Calculated properties

Calculations on the formation of CuH(SiH3)Cl from CuCl and SiH4 by gas-phase oxidative addition with ωB97M-V on a saddle from the learned potential OrbMol-v2 (remark: not checked against measurements; DFT didn't confirm this saddle) yield a transition-state electronic energy relative to the separated reactants (triplet path) of 329.5 kJ/mol. Calculations on formation of the OH⁻ fragment ion from gas-phase Mo(OH)4⁻ by neutral loss of Mo(OH)3 with ωB97M-V//ωB97X-D3(BJ) (remark: not checked against measurements; a ground state's spin is unsure) yield a dissociation energy (T = 0 K) of 2.73 eV. Calculations on the aqueous [Cu(C2O4)2]³⁻ ion (distorted T-shaped, singlet, ligand bound by 3 carboxyl O; ligand, in any protonation state: oxalate) with B3LYP-D4/C-PCM with no outer waters yield a highest normal-mode frequency (harmonic) of 1635 cm-1. With ωB97X-D3(BJ), we obtain for gaseous ZrCl3(acac) (name: (acetylacetonato)trichlorozirconium) a Hirshfeld atomic charge of Zr of 0.64 e, an algebraically smallest Hirshfeld charge of an individual chlorine atom of -0.24 e, a highest net charge on an individual chlorine atom from Hirshfeld population analysis of -0.21 e and a total Hirshfeld charge of the acac fragment of 0.01 e. With LAK, we obtain for an O vacancy in a stack of monoclinic ZrO2(010) between TiN(001) electrodes (9.8 Å from the electrode's outer plane at interface 1, in the monoclinic ZrO2, at a site bonded to 3 Zr, 9.2×10¹³ per cm²) (remark: one site in one model; not checked against measurements) a defect formation energy, EF set by the metal electrode, μ from the total energy of the O2 molecule of 6.44 eV, a scavenging energy to move this site's O into the electrode (negative if favourable) (on an inner site of the electrode's N in its middle plane, which is pushed towards the interface or into it) of 8.07 eV, an energy change on transferring O from this site to a pre-existing N vacancy in the gate metal (negative if favorable) of 1.97 eV and a ΔE(O: this site → nearer interface), negative if favorable of 0.86 eV. With HSE06 ΔSCF on r²SCAN+rVV10 geometries, we obtain for a surface Al atom (bonded to 3 O, and to F of the adsorbate; 0.2 Å above the adsorbate-free surface's top heavy atom) beside intact adsorbed CF3COOH on bare α-Al2O3(0001) (coverage 0.73 per nm²) (remark: its lab check passed, but had no case like this; its calibration, in a metal, may not carry over; at best metastable, as a reacted form is lower; a bond of the surface opens) an Al 2p3/2 BE (vs. E_vac of the adsorbate-free surface, one-point calibration to experiment) of 78.93 eV. Calculations on O diffusion along the Σ13 (510)[001] symmetric tilt grain boundary in bcc Mo with DFT (r2SCAN) (remark: this method missed its lab check) yield a substitutional O energy relative to the most stable O site there of 1.05 eV and an energy difference between interstitial O and the most stable state of O there of 0.00 eV. With B2GP-PLYP-D3(BJ)//ωB97X-D3(BJ), we obtain for the gas-phase dissociative ionization e⁻ + Si2H5 → SiH3SiH⁺ + H + 2 e⁻ (remark: not checked against measurements) a thermochemical threshold at 0 K of 11.16 eV. Calculations on a pair made of a monovacancy and hydrogen in an interstitial position (V_Si–H_i) in diamond cubic Si (No. 227) (charge +1, C3v symmetry, atom: the defect's H, with 1 Si as neighbours) with DFT (r2SCAN) yield a largest wavenumber from the one-atom partial Hessian (rest of the lattice frozen) of 2161 cm-1, a single-atom vibrational frequency along the axis of intermediate stiffness with all other atoms frozen of 579 cm-1 and an Einstein wavenumber along the softest principal axis (all other atoms fixed) of 578 cm-1. With DFT (r2SCAN), we obtain for the 90° Shockley partial dislocation in cubic SiC (No. 216) (Burgers vector 1/6⟨112⟩, line along ⟨110⟩, glide plane (111), core structure: glide set, with the double-period reconstruction, dipole array with cores 15 Å apart) (remark: not checked against measurements) a most acute bond angle at the carbon core of 92 degrees, a θ_max at the C core of 136 degrees, a lowest Voronoi volume change per atom with respect to the bulk, C core of -8.1 % and a max[(V_Voronoi − V_bulk)/V_bulk] over atoms at the C core of 7.3 %. With PBE0-D3(BJ), we obtain for gaseous BCl3(NH2Me) a dipole moment of 6.28 D, a HOMO energy, E_HOMO of -8.01 eV, a calculated E_gap (HOMO-LUMO) of 7.18 eV, a ZPE correction to the electronic energy of 203.3 kJ mol⁻¹, a standard-state entropy at 298 K of 366 J/(mol K) and a harmonic wavenumber of the strongest infrared band of 869 cm-1. With ωB97M-V/SMD//B3LYP-D4, we obtain for the second intermediate in the aqueous cleavage of the Si-Si bond of SiH2(SiH3)-SiH3 (a cluster model of silicon) by water (helped by ethylenediamine) (3 further explicit waters, etchant at 1 mol/L, associative path; at this point: with the bond broken and a new group on the center) a q_IAO(central Si) of 0.86 e, an intrinsic atomic orbital (IAO) charge of the departing silicon of -0.32 e and a Wiberg bond order of the new Si–O bond of 0.76. Calculations on the B(OH)2-OSi(OH)3 + HF2⁻ reaction in water (B–O cleavage, borosilicate glass cluster model) (3 additional explicit water molecules, 1 M etchant, associative mechanism) with r²SCAN-D4/SMD//B3LYP-D4 (remark: this method missed its lab check) yield a relative Gibbs energy of the post-reaction complex (25 °C, separated reactants as zero) of -0.5 kJ mol⁻¹. With scalar-relativistic r²SCAN, we obtain for an isolated pair of neutral Xe and Ir atoms (lowest electronic state found) an ε_HOMO(R = 0.9 Å) of -1.87 eV, an ε_HOMO(R = 1 Å) of -2.61 eV, an ε_HOMO(R = 1.1 Å) of -4.46 eV, an ε_HOMO(R = 1.2 Å) of -5.79 eV, an ε_HOMO(R = 1.3 Å) of -5.22 eV and an ε_HOMO(R = 1.4 Å) of -5.00 eV. With r²SCAN + T-matrix and Boltzmann transport, we obtain for a potassium-on-indium substitution (K_In) in bixbyite In2O3 (In site with S6 symmetry, charge state -2, free-carrier scattering neglected) (remark: this method missed its lab check on dopants that give free carriers; the defect's scattering is probably a little low; rough, as an atom is too loosely held to be harmonic) a defect concentration nd that lowers κL by 10% at 300 K of 7.3e+19 per cm³. Calculations on an O atom (bonded to 2 In and 2 Zn; 2.95 Å from the defect) at an O vacancy (charge 0; the missing O was bonded to 2 In and 1 Ga; nearest metals Ga at 1.1 Å, In at 2.0 Å, In at 3.0 Å, Zn at 3.2 Å and In at 3.6 Å) in a-InGaZnO4 model prepared by cooling at 270 K/ps with HSE06 on r²SCAN geometries (remark: such values missed their lab check; a learned potential made the glass; includes a lasting rearrangement of the glass) yield a ¹⁷O quadrupolar coupling constant C_Q of 2.25 MHz.